First-principles data

Within GGA-PBEsol, Ga2AlN2P (Imm2) (+1% biaxial strain in the (100) plane) is found to have a wavenumber of the lowest-lying optical phonon at the Brillouin zone centre (negative if imaginary) of 149.9 cm⁻¹.
Within PET-MAD-S 1.6 (machine-learned potential), Sc4As3S (Cmmm) is found to have a wavenumber of the lowest-lying optical phonon at the Brillouin zone centre (negative if imaginary) of 101.7 cm⁻¹.
Within HSE, Be3N2 (P63/mmc) (+2.4% biaxial strain in the (0001) plane, other dimensions held) is found to have a wavenumber of the lowest-lying optical phonon at the Brillouin zone centre (negative if imaginary) of 218.3 cm⁻¹.
trigonal C2 Sc3 (P-3m1) was studied in HSE, where its wavenumber of the lowest-lying optical phonon at the Brillouin zone centre (negative if imaginary) equals 133.3 cm⁻¹.
wurtzite zinc(II) oxide (+3% shear strain between [1-100] and [11-20]) was studied in PET-OMat-S (machine-learned potential), where its wavenumber of the lowest-lying optical phonon at the Brillouin zone centre (negative if imaginary) equals 95.26 cm⁻¹.
Experimentally, unstrained BeO (P63mc) has a thermal conductivity of 260 W/(m K) (ceramic, 293 K) and a thermal conductivity of 240 W/(m K) (298 K). Experimentally, unstrained BeO (bromellite, P63mc) has a thermal conductivity of 370 W/(m K) (in the basal plane). wurtzite beryllia (P63mc) (+2% biaxial strain in the (10-10) plane) was studied in r²SCAN, where its wavenumber of the lowest-lying optical phonon at the Brillouin zone centre (negative if imaginary) equals 329.8 cm⁻¹, its mean phonon thermal conductivity κph at a temperature of 300 K equals 257.6 W/mK, its in-plane (⊥ c) lattice thermal conductivity at room temperature equals 266.4 W/mK, its κph ∥ c at room temperature equals 240.1 W/mK and its orientation-averaged phonon thermal conductivity at room temperature for isotopically pure material equals 262.8 W/mK.
Within r²SCAN, monoclinic Ag1 Ba2 Cu3 O4 (C2/m) (+2% uniaxial strain along [010]) is found to have a wavenumber of the lowest-lying optical phonon at the Brillouin zone centre (negative if imaginary) of 31.07 cm⁻¹, a relative permittivity εr (electronic contribution, averaged over directions) of 5.481 and a directionally averaged long-wavelength refractive index of 2.341.
triclinic La1 O4 Pt1 (P-1) (on the lattice of LaNiO4) was studied in HSE (remark: doubtful: the run may have ended in a false, metastable or unconverged electronic or spin state), where its wavenumber of the lowest-lying optical phonon at the Brillouin zone centre (negative if imaginary) equals 84.91 cm⁻¹.